ScAsS (P4/nmm), (100)-oriented surface, film thickness 5.5 Å by PET-OMat-S (machine-learned potential) => specific surface energy 1.08 J/m^2
cesium copper tribromide (I4/mmm), (100)-oriented surface, film thickness 3.7 Å by DFT-PBEsol => specific surface energy 0.19 J/m^2
ZnIr3Fe2 (P4/mmm), (101)-oriented surface, film thickness 7.8 Å by DFT-HSE06 (remark: doubtful: it includes the strain energy of another functional's geometry) => specific surface energy 2.19 J/m^2
ordered In0.8Al0.2Sb (I-4m2), (100)-oriented surface, film thickness 4.6 Å by DFT-PBEsol => specific surface energy 0.40 J/m^2
ordered Ga1.5Al0.5NAs (Cm), (010)-oriented surface, film thickness 5.3 Å by DFT (LDA) (remark: doubtful: it includes the strain energy of another functional's geometry) => specific surface energy 0.56 J/m^2
CdPb2S3 (Imm2), (100)-oriented surface, film thickness 8.4 Å by SCAN+rVV10 (remark: doubtful: it includes the strain energy of another functional's geometry) => specific surface energy 0.40 J/m^2
CaZnSn (Pnma), (001) surface, 4.0 Å film by MACE-MPA-0 (machine-learned potential) => specific surface energy 0.76 J/m^2
AlCu4 (P21/m), (010)-oriented surface, film thickness 8.3 Å by DFT-HSE06 (remark: doubtful: it includes the strain energy of another functional's geometry) => specific surface energy 1.35 J/m^2
ScZr7 (Immm), (010) surface, 9.8 Å film by DFT-r2SCAN => specific surface energy 1.88 J/m^2
VMo2C2 (R-3m), (11-20) surface, 10.3 Å film by DFT-r2SCAN => specific surface energy 3.02 J/m^2
dicopper tin trisulfide (Imm2), (010)-oriented surface, film thickness 17.1 Å by r2SCAN+SOC => specific surface energy 0.36 J/m^2
Zn2IrTa (F-43m), (110)-oriented surface, film thickness 6.5 Å by DFT-r2SCAN => specific surface energy 1.95 J/m^2
AuPt5 (P4/mmm), (110)-oriented surface, film thickness 5.9 Å by DFT-HSE06 (remark: doubtful: it includes the strain energy of another functional's geometry) => specific surface energy 1.85 J/m^2
cobalt (P6/mmm), (0001)-oriented surface, film thickness 10.4 Å by DFT-PBEsol => specific surface energy 2.64 J/m^2 [observed: Co (phase not stated): mean surface energy = 1.95 J/m² (at melting point)]
Sc2SbS (R3m), (11-20) surface, 9.3 Å film by DFT-r2SCAN => specific surface energy 0.96 J/m^2
TaRhO4 (P2/c), (001)-oriented surface, film thickness 7.7 Å by r2SCAN+rVV10 => specific surface energy 2.12 J/m^2
Ti6CSb2 (Fm-3m), (111) surface, 19.1 Å film by DFT-PBEsol => specific surface energy 1.52 J/m^2
MoNaF6 (Fm-3m), (001)-oriented surface, film thickness 4.2 Å by DFT-PBEsol => specific surface energy 0.08 J/m^2
ZnIr2Cr (P4/mmm), (110)-oriented surface, film thickness 9.6 Å by DFT-HSE06 (remark: doubtful: it includes the strain energy of another functional's geometry) => specific surface energy 2.57 J/m^2
Ti2Pd3Ag (P4/mmm), (101) surface, 11.0 Å film by MACE-MPA-0 (machine-learned potential) => specific surface energy 1.56 J/m^2
PdSrBa2 (Immm), (010)-oriented surface, film thickness 9.1 Å by rev-vdW-DF2 (remark: doubtful: it includes the strain energy of another functional's geometry) => specific surface energy 0.43 J/m^2
L12 MnPt3 (Pm-3m), (311) surface, 7.0 Å film by DFT-HSE06 (remark: doubtful: it includes the strain energy of another functional's geometry) => specific surface energy 2.11 J/m^2
YSr2SbO6 (R-3), (11-20)-oriented surface, film thickness 8.8 Å by DFT-PBEsol => specific surface energy 1.20 J/m^2
HCdOF (Pmn21), (010)-oriented surface, film thickness 11.0 Å by DFT-PBEsol => specific surface energy 0.33 J/m^2